DFT results

compound, theory, remark, insulator density [g/cm³], insulator's optical permittivity
a-Ho2Mg2O5/monolayer MoSe2, DFT (r2SCAN), a learned potential made the glass; this method failed its lab check, 6.419, 3.458